## NV⁻ in 3C-SiC with cap Sn and side C at (+2, +2, −2)% strain
PBE (216 sites) results
zero-field splitting D: 649.4 MHz
rhombic splitting E: 266 MHz
contact coupling a of ¹³C at C1: 49.0 MHz